Relaxed structures from a DFT study of the etch step (*Ge)(*GeH)2Ge(OH) + HF(g) → (*GeH)2GeF(OH) + *GeH (HF breaking the Ge-Ge back bond) on Ge(110), with one H on each top Ge atom

They can include metastable forms, forms that only their symmetry keeps from distorting, and reference structures, such as a clean host or a free molecule. Many lattices were held, and may come from another functional. Learned potentials proposed many of the starting structures, and made any amorphous part.

A slab (1 F, 60 Ge, 25 H and 1 O atoms), relaxed in r2SCAN+rVV10 with the first 24 atoms held:
87
Lattice="11.9997 0 0 0 11.3135 0 0 0 27.5" pbc="T T F"
H 2 0.518 6
H 6 0.518 6
H 10 0.518 6
H 0 3.724 6
H 4 3.724 6
H 8 3.724 6
H 2 6.175 6
H 6 6.175 6
H 10 6.175 6
H 0 9.381 6
H 4 9.381 6
H 8 9.381 6
Ge 2 1.414 7.253
Ge 6 1.414 7.253
Ge 10 1.414 7.253
Ge 0 2.828 7.253
Ge 4 2.828 7.253
Ge 8 2.828 7.253
Ge 2 7.071 7.253
Ge 6 7.071 7.253
Ge 10 7.071 7.253
Ge 0 8.485 7.253
Ge 4 8.485 7.253
Ge 8 8.485 7.253
Ge 2.002 0.001 9.238
Ge 6 0 9.24
Ge 9.999 0.001 9.238
Ge 0 4.244 9.234
Ge 4.003 4.243 9.237
Ge 7.997 4.243 9.237
Ge 2 5.654 9.236
Ge 6 5.658 9.242
Ge 9.999 5.655 9.237
Ge 0.001 9.903 9.237
Ge 4 9.901 9.234
Ge 8 9.901 9.234
Ge 2.002 1.413 11.234
Ge 6 1.407 11.246
Ge 9.999 1.413 11.234
Ge 0.001 2.827 11.227
Ge 4.004 2.832 11.239
Ge 7.997 2.832 11.236
Ge 1.998 7.067 11.23
Ge 6 7.066 11.244
Ge 10.002 7.067 11.231
Ge 0 8.487 11.23
Ge 4 8.482 11.224
Ge 8.001 8.482 11.225
Ge 0.001 4.231 13.225
Ge 4.007 4.257 13.232
Ge 7.993 4.262 13.224
Ge 1.994 5.653 13.226
Ge 10.008 5.653 13.226
Ge 0 9.892 13.234
Ge 3.986 9.876 13.23
Ge 8.016 9.876 13.231
Ge 2.001 11.31 13.228
Ge 6 11.268 13.23
Ge 10.001 11.31 13.228
Ge 5.999 5.693 13.275
Ge 1.995 1.415 15.212
Ge 10.007 1.418 15.211
Ge 6.003 1.454 15.154
Ge 0.002 2.811 15.209
Ge 3.98 2.821 15.209
Ge 8.021 2.824 15.198
Ge 1.996 7.07 15.205
Ge 10.006 7.068 15.205
Ge 0.001 8.459 15.209
Ge 3.975 8.477 15.224
Ge 8.03 8.477 15.226
Ge 6.003 7.133 15.268
H 3.876 9.42 16.438
H 8.129 9.417 16.442
H 1.996 0.515 16.471
H 9.999 0.52 16.473
H 0.002 3.713 16.468
H 4.001 3.712 16.477
H 7.988 3.708 16.471
H 1.988 6.157 16.455
H 6 6.212 16.511
H 10.015 6.155 16.456
H 0 9.364 16.466
O 6.029 0.402 16.678
H 5.982 10.249 17.317
H 6.261 0.946 17.441
F 5.998 9.43 17.811

A slab (1 F, 60 Ge, 25 H and 1 O atoms), relaxed in r2SCAN+rVV10 with the first 24 atoms held:
87
Lattice="11.9997 0 0 0 11.3135 0 0 0 27.5" pbc="T T F"
H 2 0.518 6
H 6 0.518 6
H 10 0.518 6
H 0 3.724 6
H 4 3.724 6
H 8 3.724 6
H 2 6.175 6
H 6 6.175 6
H 10 6.175 6
H 0 9.381 6
H 4 9.381 6
H 8 9.381 6
Ge 2 1.414 7.253
Ge 6 1.414 7.253
Ge 10 1.414 7.253
Ge 0 2.828 7.253
Ge 4 2.828 7.253
Ge 8 2.828 7.253
Ge 2 7.071 7.253
Ge 6 7.071 7.253
Ge 10 7.071 7.253
Ge 0 8.485 7.253
Ge 4 8.485 7.253
Ge 8 8.485 7.253
Ge 2 0.002 9.24
Ge 10.001 0.001 9.239
Ge 0 4.243 9.236
Ge 3.998 4.246 9.241
Ge 8.002 4.247 9.241
Ge 1.997 5.658 9.24
Ge 5.999 5.655 9.238
Ge 10.003 5.659 9.24
Ge 0.001 9.901 9.237
Ge 3.996 9.897 9.237
Ge 8.004 9.897 9.237
Ge 6 11.303 9.219
Ge 2 1.415 11.237
Ge 5.999 1.409 11.193
Ge 9.999 1.416 11.235
Ge 0 2.834 11.238
Ge 4.002 2.826 11.237
Ge 7.996 2.826 11.236
Ge 1.995 7.063 11.241
Ge 6 7.063 11.235
Ge 10.006 7.065 11.241
Ge 0.001 8.493 11.238
Ge 3.997 8.478 11.232
Ge 8.003 8.477 11.231
Ge 5.999 11.266 13.134
Ge 2.015 0.002 13.233
Ge 9.986 0 13.229
Ge 4.012 4.234 13.244
Ge 7.99 4.237 13.241
Ge 2.003 5.651 13.244
Ge 5.999 5.665 13.243
Ge 9.999 5.652 13.243
Ge 0.001 9.913 13.237
Ge 3.996 9.881 13.233
Ge 8.002 9.882 13.231
Ge 0 4.23 13.25
H 5.998 0.907 14.341
Ge 2.018 1.399 15.232
Ge 9.984 1.398 15.224
Ge 0.001 2.776 15.217
Ge 1.998 7.093 15.217
Ge 5.998 7.086 15.226
Ge 9.996 7.093 15.216
Ge 4.002 8.477 15.227
Ge 7.993 8.478 15.225
Ge 11.997 8.479 15.206
Ge 8.14 2.99 15.344
Ge 3.854 2.998 15.354
Ge 5.992 2.322 16.346
H 3.394 4.072 16.374
H 8.609 4.065 16.364
H 2.01 0.491 16.483
H 9.99 0.489 16.477
H 11.997 3.675 16.479
H 1.976 6.207 16.485
H 5.999 6.166 16.472
H 10.009 6.204 16.484
H 4.004 9.398 16.468
H 7.993 9.398 16.467
H 11.998 9.381 16.465
F 6.053 0.598 16.731
O 5.875 3.079 17.96
H 6.62 2.848 18.527

A slab (1 F, 60 Ge, 25 H and 1 O atoms), relaxed in r2SCAN+rVV10 with the first 24 atoms held:
87
Lattice="11.9997 0 0 0 11.3135 0 0 0 27.5" pbc="T T F"
H 2 0.518 6
H 6 0.518 6
H 10 0.518 6
H 0 3.724 6
H 4 3.724 6
H 8 3.724 6
H 2 6.175 6
H 6 6.175 6
H 10 6.175 6
H 0 9.381 6
H 4 9.381 6
H 8 9.381 6
Ge 2 1.414 7.253
Ge 6 1.414 7.253
Ge 10 1.414 7.253
Ge 0 2.828 7.253
Ge 4 2.828 7.253
Ge 8 2.828 7.253
Ge 2 7.071 7.253
Ge 6 7.071 7.253
Ge 10 7.071 7.253
Ge 0 8.485 7.253
Ge 4 8.485 7.253
Ge 8 8.485 7.253
Ge 2.002 0.003 9.238
Ge 10.003 -0.001 9.238
Ge 3.996 4.244 9.239
Ge 7.996 4.245 9.234
Ge 11.997 4.244 9.236
Ge 1.997 5.657 9.239
Ge 5.995 5.657 9.239
Ge 9.998 5.656 9.238
Ge 0.004 9.9 9.238
Ge 3.999 9.9 9.237
Ge 8.003 9.901 9.235
Ge 6.001 11.31 9.232
Ge 2.001 1.413 11.236
Ge 6 1.416 11.222
Ge 10.002 1.413 11.232
Ge 0.001 2.831 11.232
Ge 3.999 2.832 11.24
Ge 8.002 2.831 11.229
Ge 2.002 7.064 11.238
Ge 5.994 7.066 11.238
Ge 10.003 7.069 11.233
Ge 0.002 8.486 11.234
Ge 3.997 8.488 11.235
Ge 7.999 8.48 11.226
Ge 1.997 0.007 13.237
Ge 10.003 0.003 13.231
Ge 0.001 4.239 13.234
Ge 8.004 4.252 13.222
Ge 2.003 5.653 13.24
Ge 5.995 5.656 13.241
Ge 10.007 5.664 13.234
Ge 0.002 9.896 13.234
Ge 3.989 9.891 13.242
Ge 8.005 9.897 13.22
Ge 5.996 11.296 13.203
Ge 4.001 4.226 13.255
Ge 6.009 1.459 15.144
Ge 1.978 1.4 15.239
Ge 10.007 1.429 15.213
Ge 0.005 2.817 15.216
Ge 3.973 2.793 15.249
Ge 8.02 2.832 15.205
Ge 1.999 7.081 15.218
Ge 5.986 7.086 15.22
Ge 10.007 7.089 15.218
Ge 0.005 8.477 15.22
Ge 3.989 8.479 15.233
Ge 7.995 8.461 15.195
H 1.95 0.486 16.479
H 9.994 0.522 16.469
H 4.015 3.697 16.503
H 7.991 3.723 16.47
H 11.992 3.723 16.471
H 1.993 6.171 16.472
H 6.007 6.181 16.476
H 9.993 6.181 16.473
H 0.004 9.383 16.475
H 3.98 9.385 16.485
H 7.997 9.386 16.451
H 6.672 11.008 16.618
O 6.018 0.405 16.651
H 4.756 0.221 17.567
F 3.94 0.163 18.064

A slab (1 F, 60 Ge, 25 H and 1 O atoms), relaxed in r2SCAN+rVV10 with the first 24 atoms held:
87
Lattice="11.9997 0 0 0 11.3135 0 0 0 27.5" pbc="T T F"
H 2 0.518 6
H 6 0.518 6
H 10 0.518 6
H 0 3.724 6
H 4 3.724 6
H 8 3.724 6
H 2 6.175 6
H 6 6.175 6
H 10 6.175 6
H 0 9.381 6
H 4 9.381 6
H 8 9.381 6
Ge 2 1.414 7.253
Ge 6 1.414 7.253
Ge 10 1.414 7.253
Ge 0 2.828 7.253
Ge 4 2.828 7.253
Ge 8 2.828 7.253
Ge 2 7.071 7.253
Ge 6 7.071 7.253
Ge 10 7.071 7.253
Ge 0 8.485 7.253
Ge 4 8.485 7.253
Ge 8 8.485 7.253
Ge 2.002 0.001 9.238
Ge 6.001 -0.001 9.24
Ge 9.998 0.002 9.238
Ge 3.999 4.243 9.237
Ge 7.995 4.242 9.237
Ge 11.998 4.243 9.234
Ge 1.998 5.655 9.236
Ge 5.997 5.657 9.241
Ge 9.997 5.654 9.236
Ge -0.001 9.904 9.236
Ge 4 9.9 9.234
Ge 8.001 9.901 9.235
Ge 2.004 1.411 11.236
Ge 6.002 1.408 11.245
Ge 9.999 1.413 11.236
Ge 0.002 2.824 11.226
Ge 4.005 2.831 11.237
Ge 7.997 2.833 11.238
Ge 1.997 7.067 11.23
Ge 5.999 7.067 11.242
Ge 10.002 7.066 11.229
Ge -0.001 8.488 11.228
Ge 3.999 8.482 11.226
Ge 8 8.482 11.225
Ge 0.003 4.228 13.223
Ge 4.008 4.261 13.226
Ge 7.995 4.265 13.225
Ge 1.993 5.654 13.226
Ge 10.012 5.652 13.225
Ge 0.002 9.89 13.235
Ge 3.987 9.875 13.233
Ge 8.019 9.874 13.234
Ge 2.001 11.308 13.23
Ge 6.003 11.264 13.225
Ge 10.003 11.31 13.231
Ge 6 5.695 13.272
Ge 6.003 1.454 15.144
Ge 1.998 1.415 15.214
Ge 10.006 1.419 15.214
Ge 0.004 2.809 15.209
Ge 3.983 2.821 15.199
Ge 8.021 2.825 15.197
Ge 1.999 7.068 15.207
Ge 10.011 7.064 15.206
Ge 0.004 8.456 15.211
Ge 3.975 8.477 15.229
Ge 8.033 8.473 15.227
Ge 6.002 7.132 15.267
H 3.877 9.415 16.447
H 8.13 9.41 16.446
H 2.005 0.518 16.476
H 9.996 0.522 16.476
H 0.004 3.716 16.465
H 4.018 3.704 16.473
H 7.984 3.706 16.472
H 1.991 6.154 16.458
H 6.001 6.207 16.506
H 10.02 6.15 16.457
H 0.003 9.361 16.468
O 6.011 0.409 16.672
H 6.002 10.259 17.324
H 6.056 0.976 17.451
F 6.005 9.446 17.828

A slab (1 F, 60 Ge, 25 H and 1 O atoms), relaxed in r2SCAN+rVV10 with the first 24 atoms held:
87
Lattice="11.9997 0 0 0 11.3135 0 0 0 27.5" pbc="T T F"
H 2 0.518 6
H 6 0.518 6
H 10 0.518 6
H 0 3.724 6
H 4 3.724 6
H 8 3.724 6
H 2 6.175 6
H 6 6.175 6
H 10 6.175 6
H 0 9.381 6
H 4 9.381 6
H 8 9.381 6
Ge 2 1.414 7.253
Ge 6 1.414 7.253
Ge 10 1.414 7.253
Ge 0 2.828 7.253
Ge 4 2.828 7.253
Ge 8 2.828 7.253
Ge 2 7.071 7.253
Ge 6 7.071 7.253
Ge 10 7.071 7.253
Ge 0 8.485 7.253
Ge 4 8.485 7.253
Ge 8 8.485 7.253
Ge 2.002 0.002 9.238
Ge 10.002 0 9.238
Ge 0.001 4.244 9.236
Ge 3.999 4.245 9.237
Ge 8.001 4.247 9.234
Ge 1.999 5.658 9.239
Ge 5.999 5.656 9.238
Ge 10.003 5.657 9.237
Ge 0.003 9.901 9.236
Ge 3.999 9.899 9.238
Ge 8.003 9.9 9.235
Ge 6.001 11.309 9.23
Ge 2 1.413 11.236
Ge 6 1.418 11.217
Ge 10.002 1.414 11.233
Ge 0.001 2.833 11.234
Ge 3.998 2.832 11.236
Ge 8.003 2.832 11.229
Ge 2.002 7.063 11.239
Ge 5.996 7.064 11.236
Ge 10.006 7.069 11.232
Ge 0.005 8.487 11.232
Ge 3.998 8.485 11.236
Ge 8.001 8.479 11.227
Ge 1.999 0.006 13.237
Ge 10.002 0.001 13.23
Ge 0.001 4.238 13.239
Ge 4 4.229 13.249
Ge 8.003 4.251 13.224
Ge 2.001 5.655 13.243
Ge 5.994 5.656 13.24
Ge 10.006 5.665 13.234
Ge 0.002 9.895 13.233
Ge 3.992 9.892 13.24
Ge 8.004 9.896 13.22
Ge 5.997 11.299 13.199
Ge 6.01 1.459 15.141
Ge 1.987 1.402 15.237
Ge 10.008 1.424 15.212
Ge 0.006 2.812 15.219
Ge 3.977 2.798 15.24
Ge 8.022 2.829 15.207
Ge 2.003 7.085 15.22
Ge 5.988 7.086 15.22
Ge 10.007 7.089 15.22
Ge 0.006 8.477 15.218
Ge 3.994 8.481 15.231
Ge 7.996 8.463 15.196
H 1.971 0.49 16.479
H 9.991 0.515 16.467
H 4.02 3.704 16.493
H 7.997 3.719 16.473
H 11.992 3.716 16.476
H 1.996 6.177 16.475
H 6.008 6.179 16.475
H 9.996 6.181 16.474
H 0.002 9.385 16.471
H 3.984 9.383 16.484
H 8.001 9.388 16.451
O 5.997 0.399 16.645
H 6.695 11.046 16.651
H 4.747 0.218 17.598
F 3.948 0.145 18.117

A slab (1 F, 60 Ge, 25 H and 1 O atoms), relaxed in r2SCAN+rVV10 with the first 24 atoms held:
87
Lattice="11.9997 0 0 0 11.3135 0 0 0 27.5" pbc="T T F"
H 2 0.518 6
H 6 0.518 6
H 10 0.518 6
H 0 3.724 6
H 4 3.724 6
H 8 3.724 6
H 2 6.175 6
H 6 6.175 6
H 10 6.175 6
H 0 9.381 6
H 4 9.381 6
H 8 9.381 6
Ge 2 1.414 7.253
Ge 6 1.414 7.253
Ge 10 1.414 7.253
Ge 0 2.828 7.253
Ge 4 2.828 7.253
Ge 8 2.828 7.253
Ge 2 7.071 7.253
Ge 6 7.071 7.253
Ge 10 7.071 7.253
Ge 0 8.485 7.253
Ge 4 8.485 7.253
Ge 8 8.485 7.253
Ge 2.001 0.001 9.239
Ge 10.001 0.002 9.239
Ge 3.997 4.246 9.241
Ge 8 4.243 9.244
Ge 11.998 4.243 9.237
Ge 1.996 5.659 9.239
Ge 6 5.654 9.237
Ge 10 5.658 9.239
Ge 0.001 9.901 9.237
Ge 3.998 9.897 9.236
Ge 8.006 9.897 9.237
Ge 6.002 11.303 9.217
Ge 2.001 1.414 11.236
Ge 5.999 1.405 11.195
Ge 9.999 1.414 11.237
Ge 0 2.832 11.238
Ge 4.004 2.826 11.238
Ge 7.995 2.823 11.241
Ge 1.995 7.065 11.24
Ge 6.001 7.063 11.234
Ge 10.006 7.064 11.24
Ge 0.001 8.493 11.238
Ge 3.998 8.478 11.231
Ge 8.004 8.479 11.232
Ge 5.999 11.263 13.137
Ge 9.987 -0.001 13.232
Ge 4.016 4.235 13.243
Ge 7.99 4.234 13.246
Ge 10.001 5.648 13.239
Ge 2.006 5.651 13.241
Ge 6.004 5.666 13.244
Ge 0.001 9.912 13.238
Ge 3.998 9.876 13.236
Ge 8.004 9.88 13.236
Ge 2.017 11.311 13.231
Ge 0.004 4.228 13.251
H 5.997 0.911 14.339
Ge 2.02 1.393 15.23
Ge 9.986 1.398 15.229
Ge 0.004 2.774 15.219
Ge 2.001 7.089 15.218
Ge 6.003 7.084 15.23
Ge 10.005 7.089 15.213
Ge 0.004 8.477 15.206
Ge 4.005 8.473 15.232
Ge 8.001 8.473 15.228
Ge 3.854 2.996 15.348
Ge 8.143 2.993 15.354
Ge 5.991 2.319 16.349
H 3.393 4.067 16.371
H 8.619 4.068 16.37
H 2.016 0.486 16.483
H 9.992 0.487 16.48
H 0.006 3.675 16.479
H 1.977 6.199 16.483
H 6.004 6.158 16.472
H 10.029 6.201 16.481
H 0.002 9.378 16.466
H 4.003 9.393 16.475
H 8.004 9.391 16.473
F 6.061 0.593 16.729
O 5.87 3.042 17.98
H 6.429 2.574 18.611

A slab (1 F, 60 Ge, 25 H and 1 O atoms), relaxed in r2SCAN+rVV10 with the first 24 atoms held:
87
Lattice="11.9997 0 0 0 11.3135 0 0 0 27.5" pbc="T T F"
H 2 0.518 6
H 6 0.518 6
H 10 0.518 6
H 0 3.724 6
H 4 3.724 6
H 8 3.724 6
H 2 6.175 6
H 6 6.175 6
H 10 6.175 6
H 0 9.381 6
H 4 9.381 6
H 8 9.381 6
Ge 2 1.414 7.253
Ge 6 1.414 7.253
Ge 10 1.414 7.253
Ge 0 2.828 7.253
Ge 4 2.828 7.253
Ge 8 2.828 7.253
Ge 2 7.071 7.253
Ge 6 7.071 7.253
Ge 10 7.071 7.253
Ge 0 8.485 7.253
Ge 4 8.485 7.253
Ge 8 8.485 7.253
Ge 2.001 0.002 9.239
Ge 10.002 0.001 9.238
Ge 3.997 4.246 9.241
Ge 8 4.245 9.242
Ge 11.997 4.242 9.238
Ge 1.995 5.659 9.24
Ge 5.999 5.655 9.237
Ge 10 5.659 9.239
Ge 0.001 9.901 9.237
Ge 3.998 9.898 9.236
Ge 8.005 9.898 9.237
Ge 6.002 11.304 9.219
Ge 2.002 1.413 11.237
Ge 6 1.406 11.198
Ge 9.999 1.414 11.236
Ge 0 2.831 11.238
Ge 4.004 2.825 11.237
Ge 7.996 2.825 11.238
Ge 1.995 7.067 11.238
Ge 6.001 7.066 11.232
Ge 10.008 7.066 11.24
Ge 0.001 8.496 11.239
Ge 3.998 8.48 11.231
Ge 8.005 8.479 11.232
Ge 6 11.265 13.143
Ge 2.017 0 13.234
Ge 9.985 0.002 13.234
Ge 0.003 4.227 13.249
Ge 4.011 4.235 13.241
Ge 7.992 4.236 13.241
Ge 2.002 5.651 13.237
Ge 6.001 5.662 13.236
Ge 10.002 5.65 13.237
Ge 0.001 9.915 13.239
Ge 3.998 9.877 13.237
Ge 8.004 9.881 13.235
H 6 0.903 14.353
Ge 2.018 1.399 15.232
Ge 9.986 1.401 15.232
Ge 0.003 2.777 15.221
Ge 1.997 7.087 15.215
Ge 6.003 7.086 15.218
Ge 10.006 7.09 15.213
Ge 0.003 8.48 15.207
Ge 4 8.47 15.231
Ge 8.003 8.474 15.228
Ge 3.859 2.996 15.348
Ge 8.145 2.997 15.348
Ge 6.002 2.351 16.376
H 3.379 4.077 16.356
H 8.623 4.079 16.358
H 2.015 0.489 16.483
H 9.987 0.491 16.483
H 0.003 3.681 16.479
H 1.973 6.198 16.481
H 6.004 6.155 16.464
H 10.03 6.202 16.48
H 0.003 9.378 16.47
H 4.005 9.386 16.476
H 7.998 9.388 16.475
F 5.997 0.641 16.764
O 6.003 2.974 18.049
H 6.039 3.936 18.078

A slab (1 F, 60 Ge, 25 H and 1 O atoms), relaxed in r2SCAN+rVV10 with the first 24 atoms held:
87
Lattice="11.9997 0 0 0 11.3135 0 0 0 27.5" pbc="T T F"
H 2 0.518 6
H 6 0.518 6
H 10 0.518 6
H 0 3.724 6
H 4 3.724 6
H 8 3.724 6
H 2 6.175 6
H 6 6.175 6
H 10 6.175 6
H 0 9.381 6
H 4 9.381 6
H 8 9.381 6
Ge 2 1.414 7.253
Ge 6 1.414 7.253
Ge 10 1.414 7.253
Ge 0 2.828 7.253
Ge 4 2.828 7.253
Ge 8 2.828 7.253
Ge 2 7.071 7.253
Ge 6 7.071 7.253
Ge 10 7.071 7.253
Ge 0 8.485 7.253
Ge 4 8.485 7.253
Ge 8 8.485 7.253
Ge 2.009 0.013 9.239
Ge 9.991 0.013 9.241
Ge 11.998 4.226 9.228
Ge 1.987 5.634 9.223
Ge 5.999 5.642 9.232
Ge 10.009 5.635 9.225
Ge 0 9.93 9.222
Ge 4.006 9.909 9.226
Ge 7.996 9.909 9.227
Ge 6.001 0.025 9.263
Ge 4.002 4.227 9.264
Ge 7.995 4.226 9.265
Ge 2.008 1.433 11.238
Ge 9.99 1.433 11.239
Ge 0 2.838 11.241
Ge 1.944 7.073 11.187
Ge 6 7.061 11.216
Ge 10.051 7.077 11.188
Ge 3.96 8.422 11.159
Ge 8.035 8.432 11.168
Ge 11.997 8.554 11.227
Ge 5.998 1.384 11.317
Ge 4.01 2.835 11.298
Ge 7.987 2.835 11.3
Ge 3.949 9.778 13.149
Ge 5.989 11.051 13.137
Ge 2.049 0.015 13.227
Ge 9.94 0.027 13.237
Ge 0.001 4.257 13.237
Ge 1.963 5.726 13.214
Ge 6.002 5.695 13.244
Ge 10.039 5.728 13.212
Ge 8.039 9.79 13.162
Ge 11.992 9.981 13.242
Ge 3.963 4.333 13.257
Ge 8.043 4.334 13.259
F 6.023 2.336 14
H 5.978 0.183 14.592
Ge 2.046 1.439 15.226
Ge 9.951 1.444 15.244
Ge 0 2.788 15.199
Ge 1.952 7.131 15.217
Ge 6.002 7.116 15.224
Ge 10.038 7.131 15.215
Ge 3.979 8.469 15.2
Ge 8.018 8.477 15.21
Ge 11.995 8.561 15.213
Ge 3.7 3.243 15.436
Ge 8.32 3.264 15.447
Ge 6.019 2.573 15.828
H 3.985 9.46 16.397
H 8.012 9.454 16.41
H 2.045 0.553 16.499
H 9.957 0.56 16.513
H 0.014 3.683 16.466
H 3.14 4.224 16.49
H 8.876 4.258 16.49
H 1.887 6.225 16.47
H 5.996 6.188 16.469
H 10.113 6.225 16.467
H 11.998 9.459 16.475
O 6.157 1.009 16.692
H 5.311 0.549 16.773
